Calculated properties

Ti(OMe)4 adsorbed on α-cristobalite SiO2(101) with 2.4 OSiMe3 and 2.4 OH per nm², molecular adsorption, coverage 0.61 nm⁻² by r2SCAN+rVV10 (remark: one of several forms of this termination) -> length of the shortest O-H···O H-bond, measured from the surface H atom to the acceptor 1.75 Å, largest Ti-O bond length change upon adsorption 0.038 Å, largest C-O bond length change upon adsorption 0.015 Å
CoCp(CO)2 adsorbed on hydroxylated anatase TiO2(001), with 4.7 terminal OH per nm², coverage 0.78 per nm², intact by r2SCAN+rVV10 (remark: the real surface's reconstruction is left out) -> length of the shortest O-H···O H-bond, measured from the surface H atom to the acceptor 2.09 Å, largest change in d(C–C) from the free to the adsorbed molecule 0.038 Å, largest Co-C bond length change upon adsorption 0.037 Å
H2O adsorbed on TiN(111) with a full monolayer of NH at the next N lattice sites, molecular adsorption, coverage 1.08 nm⁻² by r2SCAN+rVV10 (remark: an idealized termination) -> minimum H-bond length, adsorbate O-H···N (H···acceptor distance) 2.32 Å, largest O-H bond length change upon adsorption 0.011 Å
COS adsorbed on hydroxylated α-Al2O3(0001), with 15.3 bridging OH per nm², coverage 0.73 per nm², intact by r2SCAN+rVV10 -> length of the shortest O-H···S H-bond, measured from the surface H atom to the acceptor 2.65 Å, largest S-C bond length change upon adsorption 0.004 Å, largest C-O bond length change upon adsorption -0.002 Å
acetylacetone (enol) adsorbed on GaN(0001), with OH on three in four of the top Ga atoms and H2O on the rest, molecular adsorption, coverage 0.95 nm⁻² by r2SCAN+rVV10 (remark: the slab has an unscreened polarization field; the surface is metastable, as it has a lower form) -> length of the shortest O-H···O H-bond, measured from the surface H atom to the acceptor 1.95 Å, largest O-H bond length change upon adsorption -0.010 Å
Mo(NtBu)2(NMe2)2 adsorbed on 4H-SiC(0001), with one OH on each top Si atom, molecular adsorption, coverage 0.56 nm⁻² by r2SCAN+rVV10 (remark: an idealized termination) -> length of the shortest O-H···N H-bond, measured from the surface H atom to the acceptor 1.89 Å, largest Mo-N bond length change upon adsorption 0.048 Å, largest C-N bond length change upon adsorption 0.018 Å, largest C-H bond length change upon adsorption 0.011 Å
H2O precursor or reactant on an unpassivated β-Si3N4(0001) surface, molecular adsorption, coverage 0.67 nm⁻² by r2SCAN+rVV10 (remark: the search probably missed a loosely bound state; the surface is metastable, as it has a lower form; at best metastable, as a reacted form is lower in r2SCAN+rVV10) -> minimum H-bond length, adsorbate O-H···N (H···acceptor distance) 2.01 Å, largest O-H bond length change upon adsorption 0.011 Å
CF3COOH adsorption on OH- and H-covered Si(100)-2×1, one OH and one H per dimer, all OH on the same side of the row, molecular adsorption, coverage 0.85 nm⁻² by r2SCAN+rVV10 (remark: at best metastable, as a reacted form is lower in r2SCAN+rVV10) -> shortest H-bond donated by the adsorbate (O–H···O, H···acceptor distance) 1.56 Å, largest O-H bond length change upon adsorption 0.049 Å, largest C-O bond length change upon adsorption -0.038 Å, largest C-F bond length change upon adsorption -0.009 Å
Si0.5Ge0.5(100) with OH on each dimer's Si and H on its Ge, on alternate sides of the row, with adsorbed H2O2, molecular adsorption, coverage 0.82 nm⁻² by r2SCAN+rVV10 (remark: one random arrangement of the alloy; at best metastable, as a reacted form is lower in r2SCAN+rVV10) -> shortest H-bond donated by the adsorbate (O–H···O, H···acceptor distance) 1.77 Å, largest O-H bond length change upon adsorption 0.016 Å, largest change in d(O–O) from the free to the adsorbed molecule -0.004 Å